Computed values

Formula	Symmetry	System	Theory	Remark	Result
P4N3Cl11	R3, #146	arsenic incorporated on the nitrogen sublattice, substituted fraction x = 1/6	HSE06 hybrid DFT	doubtful: two programs disagree under PBEsol	lattice constant c 16.63 Å
Bi12O6GeS11	Cmm2, #35	-	r2SCAN meta-GGA	-	theoretical widest gap in the density of states around E_F 0.354 eV; theoretical energy separation between the highest filled and lowest empty states 0.354 eV
Cu5Mg	P6/mmm, #191	neutral missing copper atom (12-fold site), 36-atom supercell, Cu-rich conditions	r²SCAN+rVV10	-	defect formation energy 1.08 eV
Sc2CF2	P-3m1	-	DFT-LDA	doubtful	harmonic average of the effective mass of holes over crystal directions 1.068 m_e
Rb2ZrCl4Br2	I4/m	-	MACE-MPA-0 (machine-learned potential)	-	C44 0.80 GPa; polycrystalline Poisson's ratio ν (Hill average) 0.311; v_L (polycrystal) 1.425 km s⁻¹; polycrystalline shear wave velocity 0.746 km s⁻¹; Debye temperature (elastic) 75.91 K
IrCs2Cl4Br2	I4/mmm, #139	(100) surface, 11.1 Å thick	DFT (PBEsol)	-	net magnetization 0.11 μB/atom
PdPt5Ge2Si	Amm2, #38	(010) surface, 11.4 Å thick	DFT (PBEsol)	-	surface energy per unit area 1.50 J m⁻²
Sc3Ir2Ni	P4/mmm	(101) surface, 6.0 Å film	DFT (PBEsol)	-	E_vac − E_F 3.57 eV
RhNb	P4/mmm, #123	molybdenum incorporated on the rhodium sublattice, substituted fraction x = 1/16	r2SCAN meta-GGA	doubtful	substitutional energy 1.67 eV
SnGeBi2Se5	Cm, #8	(010) surface, 11.6 Å thick	DFT (PBEsol)	-	theoretical minimum vertical band gap 0.754 eV
SnZnTi2	I4/mmm, #139	-	MACE-MPA-0 (machine-learned potential)	-	ΔH_f -0.30 eV/atom
magnesium bismuthide	R-3c, #167	(0001) surface, 11.5 Å thick	LAK	-	electron affinity (EA) 4.31 eV
NiCo2Hf3Si3	P3m1, #156	neutral silicon self-interstitial, 36-site supercell	HSE06 hybrid DFT	-	density of states within about 0.4 eV of the Fermi energy 0.330 states/eV per atom
AlInAsSb	R3m, #160	-	DFT-LDA	-	theoretical energy separation between the highest filled and lowest empty states 0.000 eV
MoNb4	-	thin (110)-oriented layer, approx. thickness: 10 Å, orientation: {310} (parent cubic basis), substitution: Ni for outermost Nb	HSEsol	-	E_vac − E_F 4.15 eV
A15 SnTa3	-	chromium incorporated on the tin sublattice, substituted fraction x = 1/8	r2SCAN meta-GGA	-	density of states within about 0.4 eV of the Fermi energy 0.891 states/eV per atom